{"formula": "Cu", "sg": "Fm-3m, no. 225", "case": "W-Cl complex formed by replacing two Cu atoms with one W and one Cl, 108-site supercell, 3.96 Å apart, on lattice sites 3.57 Å apart, sharing no host neighbours", "xc": "r2SCAN", "V_rel(pair) − ΣV_rel(isolated defects) [Å3]": 0.7, "maximum host-atom displacement [angstrom]": 0.12, "QTAIM atomic charge q(W) [e]": 0.54, "minimum W-Cu distance [angstrom]": 2.56, "displacement of W from the ideal lattice site [angstrom]": 0.03, "QTAIM atomic charge q(Cl) [e]": -0.60}
{"formula": "Al", "sg": "Fm-3m, no. 225", "case": "pair of oxygen interstitials, 108-site supercell, pair separation 2.68 Å, 1 common host neighbor, each O coordinated by 4 Al", "xc": "r2SCAN", "V_rel(pair) − ΣV_rel(isolated defects) [Å3]": -0.6, "maximum host-atom displacement [angstrom]": 0.27, "QTAIM atomic charge q(O) [e]": -1.85, "minimum O-Al distance [angstrom]": 1.84}
{"formula": "Ru", "sg": "P6_3/mmc, no. 194", "case": "pair of hydrogen interstitials, supercell: 96 sites, separation: 4.25 Å, shared host neighbors: none, Ru neighbors of each H: 6", "xc": "r2SCAN", "V_rel(pair) − ΣV_rel(isolated defects) [Å3]": -0.1, "maximum host-atom displacement [angstrom]": 0.04, "QTAIM atomic charge q(H) [e]": -0.20, "minimum H-Ru distance [angstrom]": 1.93}
{"formula": "Ir", "sg": "Fm-3m, no. 225", "case": "Al_Ir-N_i pair, supercell of 108 sites, d_pair = 1.79 Å, no host neighbors in common, CN(N–Ir) = 3", "xc": "r2SCAN", "V_rel(pair) − ΣV_rel(isolated defects) [Å3]": -1.8, "maximum host-atom displacement [angstrom]": 0.19, "QTAIM atomic charge q(Al) [e]": 2.29, "minimum Al-Ir distance [angstrom]": 2.50, "displacement of Al from the ideal lattice site [angstrom]": 0.33, "QTAIM atomic charge q(N) [e]": -1.16}